Simulation summary

[HSE06] B2CoMn2 (Cmmm, No. 65): theoretical bandgap = 0.00 eV
[PBEsol] CdAl4N4Te (R3m): electronic DOS in a window of about ±0.2 eV centered on the Fermi energy = 0.142 states/eV per atom
[r2SCAN+rVV10] P2Ru2Y (Fmmm, No. 69): electronic DOS in a window of about ±0.4 eV centered on the Fermi energy = 0.348 states/eV per atom
[HSE06] La2Pd3 (Immm, No. 71): theoretical bandgap = 0.00 eV
[r2SCAN] ZnZr3 (Pmm2, No. 25): mean carrier speed at the Fermi energy = 2.259 10⁵ m/s, direction-averaged Drude plasma frequency = 3.062 eV, orientationally averaged ρλ figure of merit = 15.39 10⁻¹⁶ Ω m²
[PET-OMat-S (machine-learned potential)] BaCaPd (P2_1/m, No. 11) (remark: without LO-TO splitting): highest Γ-point phonon frequency = 172 cm-1
[r2SCAN+D3(BJ)-ATM] hafnium disulfide (P2_1/c, No. 14): atomic volume = 19.9 Å3/atom
[WC] BiF5Ge (C2/c, No. 15): m_e* = 0.52 mₑ
[PBEsol] Al8LaSc3 (P3m1, No. 156): lowest optical phonon frequency at Γ (imaginary shown as negative) = 120.9 cm-1, ab-plane electron-phonon resistivity at 300 K = 37.74 uOhm cm, phonon resistivity ρ_ph parallel to c at T = 300 K = 31.50 uOhm cm, λ_e-ph = 0.335, 300 K electron mean free path = 5.654 nm
[WC] Nb2Pd (P4/nmm, No. 129): electronic DOS in a window of about ±0.2 eV centered on the Fermi energy = 0.831 states/eV per atom
[r2SCAN] Ba5S3SeTe (Cm, No. 8): ΔE_f = -2.34 eV per atom
[r2SCAN] MgZr2Ga (P4/mmm) (remark: doubtful): mean carrier speed at the Fermi energy = 3.501 10⁵ m/s, Drude ħω_p (c-axis component) = 2.937 eV
[optB88-vdW] CGe2PbSi3Sn (Pm, No. 6): ΔE_f = 0.37 eV per atom
[HSE06] Mg2Ni3In (R-3m): electronic DOS in a window of about ±0.2 eV centered on the Fermi energy = 0.379 states/eV per atom
[r2SCAN+rVV10] Br2I2MoO (C2/m, No. 12) (remark: without LO-TO splitting): highest Γ-point phonon frequency = 431 cm-1
[HSE06] AgAlLiSc (F-43m, No. 216): ΔE_f = -0.37 eV per atom
[PET-OMat-S (machine-learned potential)] CuIr3Rh (Cm, No. 8): θ_D from elastic constants = 374.8 K
[PET-OMat-S+D3(BJ) (machine-learned potential)] BeO (P42/mnm), +2.4% biaxial strain in the (001) plane, other dimensions held: energy relative to the unstrained structure = 11.78 meV per atom, ⟨σ_∥⟩ (tension positive) = 10.61 GPa
[MACE-MPA-0 (machine-learned potential)] AsGa2In2P2Sb (P2, No. 3), -1% biaxial strain in the (100) plane (remark: without LO-TO splitting): highest Γ-point phonon frequency = 309 cm-1
[LDA] Al2Cu2Ga (P-3m1, No. 164): atomic volume = 14.1 Å3/atom
[SevenNet-0 (machine-learned potential)] Ir7Mo (Fm-3m, No. 225) (remark: without LO-TO splitting): highest Γ-point phonon frequency = 115 cm-1
[MACE-MPA-0 (machine-learned potential)] strontium pyroniobate (C2/m, No. 12): polycrystalline shear modulus in the Voigt-Reuss-Hill approximation = 19.73 GPa, Hill Young's modulus E_H = 53.88 GPa, ν (Hill average) = 0.366, v_L (polycrystal) = 4.924 km s⁻¹, polycrystalline transverse sound velocity = 2.265 km s⁻¹, θ_D from elastic constants = 286.9 K
[PET-OMat-S (machine-learned potential)] MoZr5 (C2/m, No. 12), -1.2% biaxial strain in the (001) plane (remark: without LO-TO splitting): highest Γ-point phonon frequency = 185 cm-1
[HSE06] Ba3SrC8 (C2): theoretical minimum direct band gap = 3.553 eV
[PBEsol] GeIn2MgN4 (I-42m, No. 121) (remark: without LO-TO splitting): highest Γ-point phonon frequency = 677 cm-1
[HSE06] Ga5P4Sb (I-4m2, No. 119): theoretical minimum direct band gap = 1.466 eV
[r2SCAN] Ta3NbRe2 (P4/mmm): lowest optical phonon frequency at Γ (imaginary shown as negative) = 87.66 cm-1
[HISS] AsCdGaS (R3m, No. 160): theoretical minimum direct band gap = 1.881 eV, orientationally averaged effective hole mass (harmonic average) = 0.194 mₑ
[PBEsol+DMFT] Al3NiTa2 (P6_3/mmc, No. 194): maximum long-time d-shell magnetic moment in the paramagnetic phase = 0.029 μB, highest instantaneous on-site magnetic moment of the d electrons = 0.990 μB, quasiparticle mass enhancement factor m*/m_b = 1.066
[WC] InNb3 (Cmcm, No. 63): electronic DOS in a window of about ±0.2 eV centered on the Fermi energy = 0.718 states/eV per atom
[HSEsol] MoNb (Fd-3m) (remark: doubtful): electronic DOS in a window of about ±0.2 eV centered on the Fermi energy = 0.573 states/eV per atom, mean carrier speed at the Fermi energy = 8.675 10⁵ m/s
[PBEsol] C4MoSiV2 (P3m1, No. 156): K_0 = 218 GPa